r2SCAN+rVV10 predicts that ordered ZnSe₀.₈S₀.₂ in I4̄, #82 has a density of 5.15 g/cm³, an energy above competing phases of 3 meV/atom and a cohesive energy of 3.08 eV/atom. r2SCAN+rVV10 predicts that Ag₂CdSiSeS₃ in Cm, #8 has a density of 4.87 g/cm³, an energy above competing phases of 27 meV/atom and a cohesive energy of 3.56 eV/atom. r2SCAN+rVV10 gives ordered In₀.₇₅Al₀.₂₅N in Cm, #8 a density of 6.31 g/cm³, an energy above competing phases of 66 meV/atom and a cohesive energy of 4.32 eV/atom. DFT-PBEsol gives Sc₄CP₂ in Pbam, #55 a density of 3.46 g/cm³, an energy above competing phases of 10 meV/atom and a states at Fermi level of 0.79 per eV per atom. r2SCAN+rVV10 predicts that Sc₄Se₃S₂ in C2/m, #12 has a density of 4.18 g/cm³, an energy above competing phases of 40 meV/atom, a cohesive energy of 5.50 eV/atom and a states at Fermi level of 0.41 per eV per atom. DFT-r2SCAN predicts that hexagonal Mn₅Si₃ in P6₃/mcm, #193 has a density of 5.89 g/cm³, an energy above competing phases of -60 meV/atom, a cohesive energy of 4.15 eV/atom and a states at Fermi level of 0.35 per eV per atom. Measurements on it find a density of 6.01 g/cm³ (hexagonal). r2SCAN+rVV10 gives MgCdSe2 in P-4m2 a density of 4.51 g/cm³, an energy above competing phases of 12 meV/atom and a cohesive energy of 3.22 eV/atom. DFT-r2SCAN gives zinc-blende CdTe in F-43m a density of 5.64 g/cm³ and an energy above competing phases of -336 meV/atom. As measured, it has a density of 5.85 g/cm³ (300 K). DFT-r2SCAN gives Sr2V3O9 in Cc a density of 4.23 g/cm³, an energy above competing phases of -3 meV/atom and a cohesive energy of 6.04 eV/atom. optB86b-vdW gives AgS in C2/m, #12 a density of 5.60 g/cm³, an energy above competing phases of 116 meV/atom and a states at Fermi level of 0.21 per eV per atom. r2SCAN+U predicts that Al9CrO12(BO3)2 in P1 has a density of 3.02 g/cm³ and an energy above competing phases of 7 meV/atom. DFT-r2SCAN gives Zr₅N₂ in C2/c, #15 a density of 6.62 g/cm³, an energy above competing phases of 17 meV/atom, a cohesive energy of 6.59 eV/atom and a states at Fermi level of 0.57 per eV per atom. DFT-r2SCAN gives SrAg₂Si₂ in I4/mmm, #139 a density of 5.91 g/cm³, an energy above competing phases of 9 meV/atom, a cohesive energy of 3.68 eV/atom and a states at Fermi level of 0.28 per eV per atom. In the lab, it shows a density of 5.94 g/cm³ (ThCr2Si2 type, X-ray density, X-ray diffraction). DFT-r2SCAN gives CaZn₂As₂ in P3̄m1, #164 a density of 5.12 g/cm³, an energy above competing phases of -95 meV/atom and a cohesive energy of 2.95 eV/atom. Measurements on it find a density of 5.06 g/cm³ (CaAl2Si2 type, X-ray density, X-ray diffraction). DFT-r2SCAN predicts that ordered Ti₂In₀.₅Al₀.₅N in Pmma, #51 has a density of 5.48 g/cm³, an energy above competing phases of 3 meV/atom, a cohesive energy of 5.53 eV/atom and a states at Fermi level of 0.50 per eV per atom. DFT-r2SCAN gives UNiIr₂ in P4/mmm, #123 a density of 18.13 g/cm³, an energy above competing phases of 6 meV/atom, a cohesive energy of 6.63 eV/atom and a states at Fermi level of 1.17 per eV per atom. DFT-r2SCAN gives Zr₆PdZn in Pm3̄, #200 a density of 7.26 g/cm³, an energy above competing phases of 66 meV/atom, a cohesive energy of 5.17 eV/atom and a states at Fermi level of 1.27 per eV per atom. DFT-r2SCAN predicts that TiW2Si6 in C222 has a density of 7.98 g/cm³, an energy above competing phases of 30 meV/atom, a cohesive energy of 5.76 eV/atom and a states at Fermi level of 0.32 per eV per atom. DFT-r2SCAN predicts that akimotoite (MgSiO₃) has a density of 3.80 g/cm³, an energy above competing phases of 109 meV/atom and a cohesive energy of 5.94 eV/atom. In the lab, it shows a density of 3.81 g/cm³ (ilmenite type, from unit cell). rev-vdW-DF2 predicts that nitratine (NaNO3) in R-3c has a density of 2.27 g/cm³ and an energy above competing phases of -245 meV/atom. When it is measured, the density is 2.27 g/cm³ (293 K). DFT-r2SCAN gives MgCr₂V₂S₈ in Imm2, #44 a density of 3.31 g/cm³, an energy above competing phases of 60 meV/atom and a cohesive energy of 4.29 eV/atom. DFT-r2SCAN predicts that Ti₄Os₅Al in P4/mmm, #123 has a density of 13.49 g/cm³, an energy above competing phases of 2 meV/atom, a cohesive energy of 7.05 eV/atom and a states at Fermi level of 0.24 per eV per atom. DFT-r2SCAN gives β-HgS in F-43m a density of 7.42 g/cm³, a cohesive energy of 1.92 eV/atom and a states at Fermi level of 0.004 per eV per atom. In experiments on it, the density is 7.73 g/cm³ (β (black), powder) and the cohesive energy is 95 kcal/mol, or 2.06 eV per atom (four-coordinate structure). DFT-r2SCAN predicts that ScTi2N3 in Immm has a density of 5.02 g/cm³, an energy above competing phases of 19 meV/atom and a states at Fermi level of 0.34 per eV per atom. DFT-r2SCAN gives Fe₈Al₂Si in C2/m, #12 a density of 6.66 g/cm³, an energy above competing phases of 41 meV/atom, a cohesive energy of 4.64 eV/atom and a states at Fermi level of 0.58 per eV per atom. r2SCAN+rVV10 gives La2H3O in Pn-3m a density of 5.46 g/cm³, an energy above competing phases of 67 meV/atom, a cohesive energy of 4.58 eV/atom and a states at Fermi level of 0.40 per eV per atom. r2SCAN+U gives Ba₂CoReO₆ in Fm3̄m, #225 a density of 7.71 g/cm³ and an energy above competing phases of 12 meV/atom. r2SCAN+rVV10 predicts that Hg₂SiF₅ in Cm, #8 has a density of 6.27 g/cm³, an energy above competing phases of 44 meV/atom, a cohesive energy of 3.81 eV/atom and a states at Fermi level of 0.05 per eV per atom. r2SCAN+U+rVV10 predicts that Ca₂MgCl₆ in C2/m, #12 has a density of 2.28 g/cm³ and an energy above competing phases of 39 meV/atom. DFT-r2SCAN predicts that KAg₃In₂ in Cmcm, #63 has a density of 6.39 g/cm³, an energy above competing phases of 43 meV/atom, a cohesive energy of 2.47 eV/atom and a states at Fermi level of 0.24 per eV per atom. vdW-DF-cx gives Sc₃Al in P6₃/mmc, #194 a density of 3.19 g/cm³, an energy above competing phases of -12 meV/atom and a states at Fermi level of 1.49 per eV per atom. DFT-r2SCAN gives MnNi₅ in P4/mmm, #123 a density of 8.79 g/cm³, an energy above competing phases of 9 meV/atom, a cohesive energy of 4.54 eV/atom and a states at Fermi level of 0.86 per eV per atom.